Calculated properties

Calculations on Sn on Zr's site in monoclinic ZrO2 [P21/c] (net spin 1 μB at charge +1 and 0 μB at charge 0) with HISS (remark: from an extrapolated curve; such values missed their lab check) yield a relaxation energy (charge +1, from the geometry of charge 0) of 1.32 eV and a Huang Rhys factor (charge +1, from the geometry of charge 0) of 35.

With DFT-HSE06, we obtain for O$_{i}$-N$_{Si}$ in diamond cubic Si (net spin 0 μB at charge +1 and 1 μB at charge 0) (remark: such values missed their lab check) a relaxation energy (charge +1, from the geometry of charge 0) of 0.29 eV and a relaxation energy (charge 0, from the geometry of charge +1) of 0.56 eV.

With DFT-HSE06, we obtain for a C$_{O}$ center in alpha-Al$_{2}$O$_{3}$ [#167] (net spin 0 μB at charge +4 and 1 μB at charge +3) (remark: it has rearranged away from the named sites; the same atoms are lower as another defect; an unsure charge correction; such values missed their lab check) a relaxation energy (charge +4, from the geometry of charge +3) of 1.68 eV, a Huang Rhys factor (charge +4, from the geometry of charge +3) of 27, an effective phonon energy (charge +4, along the +4/+3 configuration coordinate) of 56 meV, a relaxation energy (charge +3, from the geometry of charge +4) of 1.93 eV, a Huang Rhys factor (charge +3, from the geometry of charge +4) of 29 and an effective phonon energy (charge +3, along the +4/+3 configuration coordinate) of 61 meV.

Calculations on V$_{O}$-Al$_{Si}$ in quartz (SiO$_{2}$) [#154] (net spin 0 μB at charge +1 and 1 μB at charge 0, in a metastable form at charge 0) with DFT-r2SCAN (remark: one charge is never the lowest (negative U); such values missed their lab check) yield a relaxation energy (charge +1, from the geometry of charge 0) of 1.73 eV.

Calculations on Ti on Hf's site in HfZrO4 [Pc] (net spin 0 μB at charge 0 and 1 μB at charge -1) with HISS (remark: such values missed their lab check) yield a relaxation energy (charge 0, from the geometry of charge -1) of 1.19 eV, a Huang Rhys factor (charge 0, from the geometry of charge -1) of 23, an effective phonon energy (charge 0, along the 0/-1 configuration coordinate) of 47 meV, a relaxation energy (charge -1, from the geometry of charge 0) of 1.26 eV, a Huang Rhys factor (charge -1, from the geometry of charge 0) of 26 and an effective phonon energy (charge -1, along the 0/-1 configuration coordinate) of 43 meV.

Calculations on V$_{In}$-N$_{O}$ in bixbyite In$_{2}$O$_{3}$ (on the In site with 6 O neighbours at a mean 2.19 Å, net spin 1 μB at charge +1 and 2 μB at charge 0, in a metastable form at charge +1) with DFT-HSE06 (remark: one charge is never the lowest (negative U); such values missed their lab check) yield a relaxation energy (charge +1, from the geometry of charge 0) of 1.37 eV, a Huang Rhys factor (charge +1, from the geometry of charge 0) of 50, an effective phonon energy (charge +1, along the +1/0 configuration coordinate) of 24 meV and an effective phonon energy (charge 0, along the +1/0 configuration coordinate) of 27 meV.